LiF surface with (100) orientation, ligand transfer F* + AlCl2(CH3) → Cl* + AlFCl(CH3), which hands Cl to a top Li atom (originally bonded to 5 F), lateral cell area of 1.18 nm²; ωB97M-V//r²SCAN+rVV10 (remark: r2SCAN+rVV10 missed its lab check on barriers; a higher saddle may lie on the way; a lower path may exist); barrier height measured from the adsorbed state 0.94 eV; relative energy of the transition state, with the separated reactants as zero -0.67 eV; reverse barrier from the adsorbed products 0.92 eV; effective activation energy E_a,eff (largest uphill climb from any state to a later one, desorption included) 1.62 eV
gas-phase protolysis ScCp2Cl + HCOOH → Sc(HCOO)Cp2 + HCl; ωB97X-D3(BJ); ΔS‡(298 K, 1 bar) relative to separated reactants on the singlet surface -188.2 J/(mol K); zero-point energy correction to the activation enthalpy from separated reactants (singlet pathway) -6.3 kJ mol⁻¹
amorphous indium gallium oxide with an atomic In:Ga ratio of 2:1, O atom (bonded to 3 In at 2.07 to 2.12 Å), defect-free, melt-quenched sample 3; r²SCAN with semicore states (remark: such values missed their lab check; a learned potential made the glass); ¹⁷O NMR quadrupolar coupling parameter C_Q 6.30 MHz
gaseous W(SiBrF2)Br4; ωB97M-V//ωB97X-D3(BJ); GS spin multiplicity 2
metathesis reaction WHBr₄ + AlH₃ → WH₂Br₃ + AlH₂Br in the gas phase; PBE0-D3(BJ)//ωB97X-D3(BJ) (remark: not checked against measurements; strong spin-orbit coupling is left out); H(products) − H(reactants) at 298 K -76.8 kJ mol⁻¹
As monovacancy near the interface of Al₂O₃-capped, In-terminated InAs(001), 2.0 Å deep in InAs, measured from interface 1 (upper cation-terminated (001) face of InAs against Al₂O₃), 4 In neighbours; hybrid DFT (HSE06) (remark: one site in one model; the defect moves or rebonds away from this site); spin-only total magnetic moment of the supercell, charge state +2 1 Bohr magnetons; closest In–In distance across the vacancy at charge +2 3.33 angstrom; highest Hirshfeld atomic spin density, on In, q = +2 0.24 Bohr magnetons
4H-carborundum, Mg at the Si position adjacent to Mg at the Si position (Mg_{Si}–Mg_{Si}), 4H polytype, charge -1, spin 3/2, on the hexagonal site of Si and the quasi-cubic site of Si, about C1 symmetry, nucleus: Mg with 4 C at 2.05 to 2.17 Å, part of the defect, 2.07 Å from the atom with the most spin; DD-PBE0 on HSE06 geometries (remark: the isotropic part lacks core polarization); isotropic HFCC of magnesium-25 2.38 MHz; ²⁵Mg axial hyperfine parameter b (A∥ = a + 2b) 0.95 MHz
GaAs (gallium monoarsenide), N at the As position adjacent to a vacant Ga site (N_{As}–Va_{Ga}), lowest formation energy configuration for each q; DD-r²SCAN; trace of the relaxation volume tensor for q = -2, E_F at the VBM -30.6 Å^3; relaxation volume at charge -2, Fermi level at the bottom of the conduction band -67.0 Å^3; minimum dE_f/dε over defect orientations for biaxial tensile strain in the (001) plane, q = -2, E_F at the VBM 139 meV/%; largest (most positive) strain derivative of the formation energy among defect orientations, (001) biaxial tension, charge state -2, Fermi level at the valence band maximum 177 meV/%; strain derivative of the defect formation energy for uniaxial stress along [110] (tensile strain positive), charge state -2, E_F at the VBM, minimum over defect orientations 39 meV/%; max ∂E_form/∂ε for [110] uniaxial stress, tension positive, maximum taken over orientations, charge state q = -2, ε_F = VBM 135 meV/%
silyl-transfer reaction WOCl₄ + Si₂Cl₆ → WO(SiCl₃)Cl₃ + SiCl₄ in the gas phase; transition-state theory with Eckart tunneling on ωB97M-V//ωB97X-D3(BJ) (remark: not checked against measurements); log₁₀ of the rate coefficient in cm³ molecule⁻¹ s⁻¹ at 100 °C in the high-pressure limit -43.9; log₁₀ of the rate coefficient in cm³ molecule⁻¹ s⁻¹ at 200 °C in the high-pressure limit -37.9; log₁₀ of the rate coefficient in cm³ molecule⁻¹ s⁻¹ at 300 °C in the high-pressure limit -34.0; log₁₀ of the rate coefficient in cm³ molecule⁻¹ s⁻¹ at 400 °C in the high-pressure limit -31.3
NH2NH adsorbed on Ru(10-15) precovered with 1.8 acac per nm², 1.69 nm² cell, acac: acetylacetonate; optB88-vdW//rev-vdW-DF2 (remark: the same calculation in rev-vdW-DF2 missed its lab check on clean surfaces; the clean surface's cell may differ in width); ΔΔE_ads vs. clean surface (positive = weaker binding) -0.04 eV
reactant complex of the gas-phase ligand exchange Ti(N(CH3)2)2Cl2 + BH3 → TiH(N(CH3)2)Cl2 + BH2N(CH3)2, S = 0; ωB97X-D3(BJ); B–N distance (bond formed in the reaction) 3.43 angstrom; MBO(B–N) for the bond formed during the reaction 0.00
single Co adatom on 3% biaxially tensile-strained Rh(111); r²SCAN+rVV10 (remark: not checked against measurements; the slab's magnetism may be an artefact); E_a for hopping along the fast-diffusion direction 0.162 eV
Ru impurity in a Σ3 [11̄0](112) symmetric tilt boundary of FCC Ir, Ir-site substitution, solute areal density 2.76 nm⁻²; PBEsol + Landauer transport (remark: the same calculation in r2SCAN missed its lab check on pure metals' clean boundaries; the solute hardly binds there; the solute's site lies off the boundary plane; may not be converged); added area-specific resistance vs. the undoped boundary 0.023 fΩ m²; AR 0.586 fΩ m²; average reflection probability R 54.1 %; Landauer conductance per unit cross-sectional area 0.9238 ×10¹⁵ S/m²
InGaZnO₄ (indium gallium zinc oxide) (P2/m, #10), Li at the Zn position adjacent to W at the In position (Li_{Zn}–W_{In}), Ga and Zn ordered in rows, charge 0, spin 1, on the In site with 6 O at a mean 2.19 Å, about C1 symmetry, nucleus: Ga with 5 O at 1.84 to 2.17 Å, 3.59 Å from the atom with the most spin; r²SCAN on HSE06 geometries (remark: sensitive to the k-mesh); nuclear quadrupole coupling constant (NQCC) of gallium-69 18.5 MHz; integrated spin magnetization in the atom's Voronoi volume 0.002 electrons
FeSi2 (P4/mmm), randomly placed Si vacancies, 6.2 per 100 lattice sites, or 9% of the Si sites, begun with parallel moments, atoms at rest, averaged over directions, two spin channels in parallel; LDA + Kubo-Greenwood on PBEsol geometries (remark: spin mixing could raise it; may be somewhat high, as the method gives the perfect crystal a resistivity too; the host has few or slow carriers, so it may be off severalfold; not fully relaxed); ρ_0 147 uOhm cm; ρ_res/c (c = defect concentration) 24 μΩ cm per % of sites
NiAl (nickel monoaluminide) (Pm3̄m, #221), vacancy-assisted Y migration, replacing aluminum, with an aluminum-site vacancy as its partner; RPBE on r²SCAN geometries (remark: the same calculation in r2SCAN missed its lab check); activation energy of diffusion at a fixed vacancy concentration 1.32 eV
α-cristobalite SiO₂(101) surface with 4.9 single silanol groups/nm², reaction O-GaEt2* + H2O2 → O-GaEt(OEt)* + H2O (oxidant's insertion; following O-H* + GaEt3 → O-GaEt2* + C2H6; the grafted Ga is bonded to one O and one OH of the surface), periodic cell with a 1.63 nm² cross section; r²SCAN+rVV10 (remark: the saddle covers only a later part of the step); calculated electronic gap of the thin slab model with its surface states in the TS structure 5.44 eV
fluorite calcium difluoride, La at the Ca position (La_{Ca}), total spin moment of 0 μB in the +1 charge state and 1 μB in the 0 charge state; hybrid DFT (HSE06); total mass-weighted distortion ΔQ (+1/0) 2.72 amu^½ Å; maximum ionic displacement between the +1 and 0 charge states 0.17 angstrom
vacancy-compensated Li-doped Pca2₁ Hf₀.₅Zr₀.₅O₂, Li on 6.25% of cation sites and vacancies on 4.69% of O sites, stress-free, single Hf₁₅Zr₁₅Li₂O₆₁ special quasirandom structure, collective polarization reversal through the Pbcm intermediate with oxygen crossing the cation planes; r²SCAN+rVV10 (remark: the polar phase is strongly distorted); mean anion shift relative to the cation sublattice 0.828 angstrom; path-averaged effective charge of an anion -1.89 e
a 6-layer stack of MoS2 in AbA BcB CaC AbA CaC AbA stacking, sites lettered from the bottom, anions in capitals; DFT (LDA) (remark: not checked against measurements); calculated energy band gap 0.73 eV
F diffusing outward at the Cu(110) surface, 1.8 fluorine atoms per square nanometre, from its most stable site 2.15 to 4.3 Å down to its most stable site on the surface; BEEF-vdW on rescaled rev-vdW-DF2 geometries (remark: not checked against measurements; a whole plane shifted sideways, so it may depend on the slab's size; metastable, as a structure with a displaced host atom lies lower; the saddle leads to a state with a displaced host atom; not the effective barrier, as the route passes a lower minimum that would trap the atom); saddle-point energy relative to the initial site, ZPE not included 0.03 eV
V at an Ti site in a-Ti₄₇N₃₃O₂₀, avg. over sites; DFT (r2SCAN) (remark: not checked against measurements; a learned potential made the glass); formation energy of the substitutional atom, bulk V and Ti references 1.13 eV
ZnO (zinc monoxide), Mo at the Zn position (Mo_{Zn}), charge +2, spin 1, about C3v symmetry, nucleus: O with 3 Zn at 1.97 Å and 1 Mo at 2.19 Å, 2.19 Å from the atom with the most spin; PBEsol on HSE06 geometries; isotropic ¹⁷O hyperfine constant A_iso 0.84 MHz; ¹⁷O anisotropic HFCC A_aniso (A∥ = A_iso + 2A_aniso) 1.19 MHz; ¹⁷O NQCC 0.55 MHz; integrated spin magnetization in the atom's Voronoi volume 0.036 electrons
beta-gallium sesquioxide (C2/m, #12), Li at the Ga position adjacent to N at the O position (Li_{Ga}–N_{O}), charge +1, spin 1, on the Ga site with 4 O at a mean 1.84 Å and the O site with 3 Ga at a mean 1.91 Å, about C1 symmetry, nucleus: Ga with 4 O at 1.83 to 1.85 Å, 3.99 Å from the atom with the most spin; r²SCAN on HSE06 geometries (remark: the isotropic part lacks core polarization; in a test radical the isotropic part was over 25% off the all-electron value); A_iso(⁶⁹Ga) 6.29 MHz; ⁶⁹Ga anisotropic hyperfine parameter b (A∥ = a + 2b) 0.78 MHz
GaAs:Zr (F-43m, N_Zr = 3.4×10²⁰ cm⁻³, 1.56% of Ga sites), neutral dopants in a periodic supercell, undoped r2SCAN lattice parameters, without SOC; DFT (r2SCAN) (remark: the same calculation in HSE06 missed its lab check; dopant states pin the Fermi level, so the carrier count is an estimate); shift of the absorption onset to higher energy on filling the rigid bands of the undoped host with as many electrons 0.193 eV; rigid-band conductivity effective mass of the pure host at the same free-electron density 0.104 mₑ; unscreened plasma energy of the undoped host in the rigid-band approximation at the same electron concentration 0.302 eV
Ge(100)-(2×1), with one SH and one H on each dimer, and every SH on the same side of the row, band of the symmetric Si-C stretch of CH3 bonded to Si (one mode per cell) at the reacting site after the step S-H* + SiMe3(NMe2) → S-SiMe3* + HNMe2, 1.3 nm² cell; rev-vdW-DF2 (remark: the product may have lower forms); avg. bond length (stretching bonds) 1.877 angstrom
adsorbate-free Mo (110) facet, surface Mo atom (bonded to 10 Mo, and to 2 C of the adsorbate; 0.2 Å above the adsorbate-free surface's top heavy atom; one of 2 alike) beside intact adsorbed MgCp2, coverage = 0.89/nm2; r²SCAN ΔSCF on r²SCAN+rVV10 geometries (remark: its lab check passed, but had no case like this; partly dissociated, with a bond stretched by over 18%); Mo 3d5/2 relative binding energy (substrate line set to zero) 0.01 eV; initial-state component of the Mo 3d5/2 binding energy shift with respect to the substrate line 0.18 eV; core-hole screening contribution to the Mo 3d5/2 BE shift relative to the substrate signal -0.17 eV
fluorinated rutile SnO2(110), with 9.3 F per nm², reaction Sn(acnac)2* + 2 F* → Sn vacancy + SnF2(acnac)2(g) (acnac = 4-iminopent-2-en-2-olate) at a top Sn atom (originally bonded to 5 O and 1 F), 1.29 nm² cell; RPBE//r²SCAN+rVV10 (remark: not checked against measurements; a state may be metastable; crowded by its periodic images; sensitive to the slab's thickness); desorption energy of the volatile etch product 0.19 eV
(111) face of TiN with NH filling all positions of the missing next nitrogen layer, O atom (bonded to Ru; accepting an H bond from N; one of 2 alike) of intact adsorbed RuO4, coverage = 1.08/nm2; RPBE ΔSCF on r²SCAN+rVV10 geometries (remark: not checked against measurements; an idealized termination; a bond of the surface opens); O 1s binding energy shift relative to O bonded to Ru in gas-phase RuO₄ (work function of the adsorbate-free surface added) -7.25 eV
the reaction Co(Me-amd)2* + H* → Co(Me-amd)* + HMe-amd* on Co(0001), HMe-amd: N,N'-dimethylacetamidine, Me-amd: N,N'-dimethylacetamidinate; r²SCAN+rVV10//rev-vdW-DF2 (remark: the same calculation in rev-vdW-DF2 missed its lab check; its magnetic state may differ from rev-vdW-DF2's); transition-state energy relative to the separately adsorbed reactants 1.79 eV
[Mg(C₂H₃O₂)(OH)(H₂O)₄] in aqueous solution, octahedral, singlet, ligand bound by 1 carboxyl O; ligand, in any protonation state: acetate; ωB97M-V/SMD//B3LYP-D4 with 12 explicit outer waters; net IAO charge on the outer-sphere waters -0.07 e
hydroxylated m-HfO₂ (1̄11) with 2.3/nm² terminal OH and 2.3/nm² bridging OH, subsequently modified by replacing OH with Cl (3.1/nm²), recoil ejection of Hf from the surface, Hf launched straight out along the surface normal, 5×Hf-O + 2×Hf-Cl bonds, 1.83 Å under the highest atom, A = 1.31 nm², T = 0 K; HSE06 on r²SCAN geometries (remark: not checked against measurements); single-point removal energy of neutral Hf with no geometry optimization 24.66 eV